crystal  space group  case  functional  remark  result
reaction Si3H8* → SiH3SiH2SiH2* + H* on Si-terminated PtSi(011) (axes b < a < c) precovered with 3.8 CH3 per nm²  -  slab cell with a surface area of 1.58 nm²  r2SCAN+rVV10//rev-vdW-DF2  the same calculation in rev-vdW-DF2 missed its lab check on clean surfaces' barriers  activation energy (E_a) relative to the adsorbed reactant state 0.30 eV; reverse barrier referenced to the products adsorbed separately 1.92 eV; transition-state energy relative to that on the clean surface, both referenced to the gas phase 0.08 eV
bare Ta(110)  -  reaction Mo(CO)6 → Mo(CO)5* + CO* (dissociative adsorption), 1.23 nm² cell  r2SCAN+rVV10  the saddle covers only a later part of the step; the saddle may be that of another motion  ZPE(TS) − ZPE(adsorbed state) 0.02 eV; difference in zero-point energy between the transition state and the separated reactants -0.08 eV
β-Si3N4(0001) with NH2 and NH coverages of 6.0 and 6.0 nm⁻²  -  band of the antisymmetric Si-N stretch of NH bonded to two Si (3 modes per cell) at the reacting site before the step N-H* + HfI4 → N-HfI3* + HI, 1.5 nm² per periodic cell  rev-vdW-DF2  such values missed their lab check in r2SCAN+rVV10; less sure, as it couples to atoms that were held  intensity-weighted ⟨ν̃_harm⟩ 928 cm⁻¹
hydroxylated α-cristobalite SiO2(101) (single silanols, 4.9 OH/nm²)  -  band of the Mo-Cl stretch of Cl bonded to Mo (one mode per cell) at the reacting site after the step O-MoCl4* + H2O → O-MoCl3(OH)* + HCl (earlier: MoCl5 binds at O-H and loses Cl as HCl), 1.6 nm² per periodic cell  r2SCAN+rVV10  such values missed their lab check in r2SCAN+rVV10; the product may have lower forms; less sure, as it couples to atoms that were held  harmonic frequency ω 415 cm⁻¹; harmonic vibrational frequency upon H-to-D isotopic substitution 416 cm⁻¹
gaseous Ru(OH)2F3  -  -  ωB97X-D3(BJ)  -  dipole moment 2.70 D
La2Hf2O7 (amorphous)  -  reaction La-O + HF → La-F + H-O of one molecule with one La-O bond, attack at La in 8-fold O coordination, breaking a typical 2.55 Å bond to O, which has 1 Hf and 3 La nearest neighbors and bond angles of 90°, 102° and 103° with that bond  rev-vdW-DF2 on r2SCAN+rVV10 geometries  the same calculation in r2SCAN+rVV10 missed its lab check on reaction energies; a learned potential made the glass; other bonds change too; the search is unsure in glasses with a metal; the molecule falls apart with no barrier; the attacked bond doesn't fully break  product-state energy with the free molecule plus empty glass as the zero of energy (negative = more stable) -0.23 eV
m-ZrO2  -  Y-H pair (Y(Zr)–H(i)), charge +1, spin 1/2, about C1 symmetry, nucleus: O with 3 Zr at 2.06 to 2.14 Å, 4.96 Å from the atom with the most spin  DFT-HSE06  a lower, rearranged state exists  p-orbital spin population in the atom's PAW sphere 0.019 electrons
SiH4* → SiH3* + H* on Mo3Si(110), Si-terminated, 3.7 N(CH3)2 nm⁻² precoverage  -  slab cell with a surface area of 1.35 nm²  harmonic transition-state theory on r2SCAN+rVV10//rev-vdW-DF2  the same calculation in rev-vdW-DF2 missed its lab check on clean surfaces' barriers; the layer rearranges into a higher form than its reference, and a lower one may exist; the search may have missed a lower arrangement of the layer  log10 of the forward rate constant in s⁻¹ at 200 °C 9.0; log10 of the forward rate constant in s⁻¹ at 300 °C 9.8; log10 of the forward rate constant in s⁻¹ at 400 °C 10.3; log10 of the backward rate constant in site⁻¹ s⁻¹ at 300 °C and unit coverages 12.1; log10(reaction probability per collision from the gas) at 300 °C, site blocking by the layer ignored 0.0
InAlP2  No. 115  Cl substituting for P (Cl(P))  DFT-HSE06  -  nearest-neighbour distance d_NN of Cl (neighbour: Al), charge +2 2.55 angstrom; Cl displacement from the ideal lattice site, charge state +2 0.09 angstrom; nearest-neighbour distance d_NN of Cl (neighbour: Al), charge 0 2.34 angstrom; Cl displacement from the ideal lattice site, charge state 0 1.01 angstrom
free-standing (101) slab of tetragonal (P42/nmc) ZrO2 with 6 cation layers  -  indexed on a 3.6 × 3.6 × 5.2 Å cell, with 2 H2O taken up on each face, doped with 1 Sr for Zr and 1 O vacancy per 45 Å² cell, dopants in the second cation layer  r2SCAN+rVV10  not checked against measurements; includes a lasting rearrangement of the host; sensitive to the arrangement of H; the k-mesh can miss a band edge  dopant-side surface ionization potential 6.04 eV; E_vac − E_VBM at the far surface 6.89 eV; electron affinity (EA) at the face closest to the dopants 1.98 eV; χ (surface far from the dopants) 2.84 eV; calculated electronic band gap (counting any surface states) 4.06 eV
the first intermediate in the aqueous cleavage of the Ge-Ge bond of Ge(OGeH3)2(GeH3)-GeH3 (a cluster model of germanium under its native oxide) by HF2⁻  -  3 further explicit waters, etchant at 1 mol/L, direct path with no adduct; at this point: with the bond broken and a new group on the center  ωB97M-V/SMD//B3LYP-D4  -  IAO charge on the central Ge atom 1.35 e; IAO partial charge of the leaving germanium atom -0.40 e; Wiberg bond index of the newly formed Ge–F bond 0.58
non-crystalline In–Ga–Zn oxide with [In]:[Ga]:[Zn] = 2:1:1  -  O atom (bonded to 1 Ga and 3 Zn at 1.90 to 2.32 Å), defect-free, melt-quenched sample 8  LAK on r2SCAN geometries  such values missed their lab check; a learned potential made the glass  NQCC C_Q for ¹⁷O 2.11 MHz
gas-phase dissociative electron attachment e⁻ + MgCp(OSiMe3) → MgCp + OSiMe3⁻  -  -  r2SCAN-D4//ωB97X-D3(BJ)  not checked against measurements  thermochemical threshold at 0 K 1.99 eV
Cl-terminated Si0.5Ge0.5(100)-(2×1) (one Cl per dimer atom)  -  one impact of a neutral 5 eV H atom, θ_i = 0°, b = 0.53 Å from Cl at +2.0 Å and 1.22 Å from Ge at 0 Å relative to the top, T_slab = 0 K, depth positive below the host's top atom and negative above  r2SCAN molecular dynamics  one trajectory, not a mean  potential energy change at 68.5 fs 0.08 eV
reaction Cu(hfac)(cod)* + H* → Cu(cod)* + Hhfac* on Al/Cu-terminated θ-CuAl2(101)  -  Hhfac: hexafluoroacetylacetone (enol), cod: 1,5-cyclooctadiene, hfac: hexafluoroacetylacetonate  harmonic transition-state theory on r2SCAN+rVV10//rev-vdW-DF2  the same calculation in rev-vdW-DF2 missed its lab check on barriers; the saddle is only one stage's, and another may be higher; a lower path, on which other bonds change too, may exist; a much lower path may exist; DFT didn't follow the whole path  log10 of the site-normalized forward rate constant in s⁻¹ at unit coverages, 200 °C -15.2; log10 of the site-normalized forward rate constant in s⁻¹ at unit coverages, 300 °C -10.3; log10 of the site-normalized forward rate constant in s⁻¹ at unit coverages, 400 °C -6.9; log10 of the backward rate constant in site⁻¹ s⁻¹ at 300 °C and unit coverages -8.9
non-crystalline In–Ga–Zn oxide with [In]:[Ga]:[Zn] = 1:4:1  -  O atom (bonded to 1 In and 2 Ga; 2.87 Å from the defect) at an O vacancy (charge +2; the missing O was bonded to 3 Ga; nearest metals Ga at 2.4 Å, Ga at 2.8 Å, Ga at 2.9 Å, Ga at 3.2 Å and Ga at 3.3 Å)  LAK on r2SCAN geometries  such values missed their lab check; a learned potential made the glass; includes a lasting rearrangement of the glass  NQCC C_Q for ¹⁷O 4.69 MHz
gas-phase ligand exchange via proton transfer SnCl4 + (CH3)2NNH2 → Sn(CH3N(CH3)NH)Cl3 + HCl  -  -  CCSD(T)//ωB97X-D3(BJ)  -  reaction enthalpy ΔH_r (298 K) 50.8 kJ mol⁻¹
gas-phase ligand exchange via proton transfer Rh(CH2CHCH2)(CO)2 + CH3C(O)OH → Rh(CH3C(O)O)(CO)2 + CH3CHCH2  -  -  PW6B95-D3(BJ)//ωB97X-D3(BJ)  the same calculation in ωB97M-V missed its lab check on transition metals' reaction enthalpies  reaction enthalpy ΔH_r (298 K) -10.3 kJ mol⁻¹
amorphous In-Ga-Zn oxide (In:Ga:Zn = 2:1:3)  -  Ga atom (bonded to 5 O; 2.34 Å from the defect) at interstitial H (charge -1; as a hydroxyl; nearest metals Ga at 2.3 Å, In at 2.7 Å, Zn at 2.7 Å, In at 2.9 Å and In at 3.0 Å)  HSE06 on r2SCAN geometries  such values missed their lab check; a learned potential made the glass; the structure isn't a minimum in HSE06; it may ionize in a larger cell; metals trap two of the electrons, and in HSE06 such forms are almost never as stable as charge +1  nuclear quadrupole coupling constant C_Q of ⁷¹Ga -15.2 MHz
monoclinic HfO2  No. 14  N-Cu pair (N(O)–Cu(i)), charge -1, spin 1/2, on the O site with 4 Hf at a mean 2.20 Å, about C1 symmetry, nucleus: Cu with 3 O at 1.97 to 2.24 Å, 1 N at 2.11 Å and 6 Hf at 2.63 to 2.82 Å, part of the defect and with the most spin  r2SCAN on HSE06 geometries  not checked against measurements; this charge is never the stable one  ⁶³Cu quadrupole coupling constant C_Q -11.2 MHz
wurtzite GaN  P63mc  Be on Ga's site next to Ge on Ga's site, charge 0  DFT-r2SCAN  such values missed their lab check, which had only other elements  Ga 2p core-electron binding energy shift ΔCEBE referenced to defect-free bulk (initial-state model, mean of 2 atoms at a distance of 2.7 Å from the defect centre) 0.03 eV; Ga 2p core-electron binding energy shift ΔCEBE referenced to defect-free bulk (initial-state model, mean of 2 atoms at a distance of 3.5 Å from the defect centre) -0.14 eV; Ga 2p binding energy shift relative to defect-free bulk in the initial-state approximation (single atom 3.9 Å from the defect centre) -0.14 eV; Ga 2p core-electron binding energy shift ΔCEBE referenced to defect-free bulk (initial-state model, mean of 2 atoms at a distance of 4.5 Å from the defect centre) -0.16 eV; Ga 2p binding energy shift relative to defect-free bulk in the initial-state approximation (single atom 4.6 Å from the defect centre) 0.21 eV
amorphous Ga-Zn-O with Ga:Zn = 2:1  -  O atom (neighbours Ga at 1.83 Å (which has 4 O), Ga at 1.90 Å (3 O), Zn at 2.09 Å (4 O); 2.79 Å from the defect) at interstitial H (charge -1; as H on metal; nearest metals Ga at 1.6 Å, Ga at 2.7 Å, Zn at 3.0 Å, Zn at 3.0 Å and Ga at 3.1 Å)  DFT-r2SCAN  not checked against measurements; a learned potential made the glass; usually not the lowest form at this charge; without the cell's charged background, about 0.2 eV higher per unit of positive charge; with the core hole its sign may differ  initial-state O 1s core-level binding energy shift relative to the O average in the defect-free film 0.04 eV; O 1s binding energy shift in the initial-state approximation, relative to the same atom without the defect 0.69 eV
non-crystalline In–Ga–Zn oxide with [In]:[Ga]:[Zn] = 1:2:1  -  O atom (bonded to 2 Ga and 1 Zn; 3.02 Å from the defect) at an O vacancy holding one H (charge -1; as H on metal; the missing O was bonded to 1 In, 1 Ga and 1 Zn; nearest metals Ga at 1.8 Å, Zn at 2.1 Å, In at 2.6 Å, Zn at 3.0 Å and Ga at 3.2 Å)  LAK on r2SCAN geometries  such values missed their lab check; a learned potential made the glass; it may ionize in a larger cell; metals trap two of the electrons, and in HSE06 such forms are almost never as stable as charge +1  NQCC C_Q for ¹⁷O -4.47 MHz
c-Si  -  Ga-Ga pair (Ga(Si)–Ga(Si)), overall spin moment 1 μB when the defect charge is -1, 0 μB when it is -2  DFT-HSE06  the pair isn't bound at some charges; such values missed their lab check  emission FWHM at 0 K for hole capture in charge state -2 0.16 eV
gaseous NbF5(NCMe)  -  name: (acetonitrile)pentafluoroniobium  r2SCAN-D4//ωB97X-D3(BJ)  not checked against measurements  vertical ionization energy 12.19 eV; AIE (cation rearranges) 11.38 eV; E(neutral) − E(anion) with both at the neutral equilibrium geometry 0.57 eV; vertical photodetachment energy of the anion (loosely associated fragments) 2.65 eV
La2O3 (amorphous)  -  reaction La-O + H2 → La-H + H-O of one molecule with one La-O bond, typical 2.31 Å La–O bond, attacked La bonded to 5 O, leaving O to 4 La at angles 98°, 103°, 124° to the bond, transition state  r2SCAN+rVV10  a learned potential made the glass; other bonds change too; the attacked bond doesn't fully break  imaginary normal-mode frequency with the remainder of the glass matrix immobilized 388 cm⁻¹; d(La–O) between the attacked and leaving atoms 2.43 angstrom; r(La_attacked–H_mol) for the molecule's attacking atom 2.54 angstrom; attacking hydrogen–transferred hydrogen separation 0.88 angstrom; distance of the transferred hydrogen atom from the leaving oxygen atom 1.40 angstrom
TiO2  No. 136  rutile-type structure, shear on (001) along [010], other stresses relaxed  DFT-r2SCAN  -  E_strain at shear strain γ = 1.4% 0.8 meV atom⁻¹
MoN  No. 62  sulfur trapped by the molybdenum vacancy  PBEsol on rescaled r2SCAN geometries  not checked against measurements; the small cell strains the interstitial, raising its energy  log₁₀ c_v for 50% S trapping at 100 °C (c_v in vacancies per host atom) -19.1; log₁₀ c_v for 50% S trapping at 400 °C (c_v in vacancies per host atom) -10.8; log₁₀ c_v for 50% S trapping at 800 °C (c_v in vacancies per host atom) -6.9
interstitial Cl atom beneath the Ti(0001) surface  -  most stable subsurface site at depths of 2.15 to 4.3 Å, 1.9 Cl per nm²  rev-vdW-DF2  magnetic, but relaxed without spin  Cl height above the topmost atoms of the clean surface -3.23 angstrom; shortest Cl–Ti distance 2.31 angstrom; Bader charge of the chlorine atom -1.28 e
•Ge≡Ge3 defect near the HfO2/Ge(001) interface  -  0.7 Å into the Ge from interface 2, the lower (001) face of Ge against HfO2, total charge 0, reaction: Ge-H + HF → Ge-F + H2  r2SCAN + transition-state theory with a kT/h prefactor  one path at one site in one model; an end point may not be fully relaxed; more than one step, with one saddle converged; HSE06 and r2SCAN have different tops; not checked against measurements  log10(k_rev/s⁻¹) with zero-point energy correction at 125 °C -1.5; log10(k_rev/s⁻¹) with zero-point energy correction at 400 °C 4.6
free-standing (101) slab of tetragonal (P42/nmc) Hf0.5Zr0.5O2 with 3 cation layers  -  indexed on a 3.6 × 3.6 × 5.2 Å cell, Hf and Zr in alternate planes, in-plane lattice relaxed, with areas as cut, bare  HSE06 on r2SCAN+rVV10 geometries  not checked against measurements; the k-mesh can miss a band edge  EA (bulk band edge, higher-vacuum-level surface) 2.33 eV; E_vac − E_CBM(bulk) at the face with the lower vacuum level 2.30 eV
Ir(111) surface with a 1/4 ML (2×2) oxygen overlayer in fcc hollow sites  -  surface O atom (bonded to Ir, and to Ti of the adsorbate; 0.8 Å above the adsorbate-free surface's top heavy atom) beside reacted TiBr4 (split into Br3Ti (on Ir and O) and Br (on Ir)), surface coverage 0.98 nm⁻²  RPBE ΔSCF on r2SCAN+rVV10 geometries  its lab check passed, but had no case like this; other products may be lower  O 1s core-level binding energy relative to E_F (calibrated against one experimental peak) 529.31 eV